First-principles data

According to r2SCAN+rVV10, Sc4IrIn3 (P4/mmm, tetragonal) has a total magnetic moment per atom of 0.00 μB per atom.

According to r2SCAN, Nb3Al (Cmcm) has a total magnetic moment per atom of 0.00 μB per atom.

According to B3LYP, Ba7InTa16O48 (Cm, monoclinic) (remark: the magnetic order is undecided) has a total magnetic moment per atom of 0.01 μB per atom.

At the r2SCAN+rVV10 level, Rb3Bi2I6Br3 (P-3m1, trigonal) shows a total magnetic moment per atom of 0.00 μB per atom.

According to r2SCAN, LaSnO (P4/nmm, tetragonal) has a total magnetic moment per atom of 0.00 μB per atom.

At the r2SCAN+rVV10 level, orthorhombic strontium orthosilicate shows a total magnetic moment per atom of 0.00 μB per atom.

At the r2SCAN+rVV10 level, K3Hg8In3 (Immm, orthorhombic) shows a total magnetic moment per atom of 0.00 μB per atom.

At the r2SCAN+U level, scandium chromite (Pnma, orthorhombic) shows a total magnetic moment per atom of 0.00 μB per atom.

At the r2SCAN level, TiFeSi (Pnma) shows a total magnetic moment per atom of 0.66 μB per atom.

According to HSE06, LuBi8In3Nb4O28 (P2/m, monoclinic) has a total magnetic moment per atom of 0.00 μB per atom.

At the r2SCAN level, Ti5Zn2Al (P4/mmm, tetragonal) (remark: the magnetic order is undecided) shows a total magnetic moment per atom of 0.11 μB per atom.

According to HSE06, SrAu2(SO4)4 (Fddd) has a total magnetic moment per atom of 0.00 μB per atom.